Calculated properties

Task: estimate the HSE06 on r2SCAN geometries result for GaN (hexagonal, P63mc) with 6.25% Sn occupancy on the N site (2.7×10²¹ cm⁻³) (periodic neutral impurities, r2SCAN lattice of the undoped host, spin-orbit coupling neglected) (remark: not checked against measurements).
Answer: calculated mean energy of the lowest majority-spin Sn p level in the gap (above the valence band edge) 1.07 eV, calculated bottom of the lowest majority-spin Sn p level in the gap (above the valence band edge) 1.06 eV, calculated top of the lowest majority-spin Sn p level in the gap (above the valence band edge) 1.08 eV, filling of the lowest majority-spin Sn p level in the gap 100 % and share on Sn of the lowest majority-spin Sn p level in the gap 38 %